DFT results

Within PBEsol, the band of the bend of GeH bonded to three Si (2 modes per cell) at the reacting site after the step SiH4(g) → SiH3* + H* (at neighbouring atoms of two dimers in one row (bare Ge and bare Ge)) on clean 2×1-reconstructed Si(001) surface (slab model with a cell area of 2.4 nm²) (remark: the product may have lower forms) is found to have an intensity-weighted mean harmonic frequency of 541 cm-1.
The band of the symmetric C-H stretch of CH3 bonded to Si (9 modes per cell) on amorphous SiO2 surface with 2.1 trimethylsiloxy and 2.1 OH groups per nm² (slab model with a cell area of 1.5 nm²) was studied in r²SCAN+rVV10 (remark: such values missed their lab check in r2SCAN+rVV10; one small patch, and a learned potential made the glass), where its intensity-weighted mean harmonic frequency equals 3014 cm-1, its Morse-corrected vibrational frequency equals 2887 cm-1 and its harmonic vibrational frequency upon H-to-D isotopic substitution equals 2165 cm-1.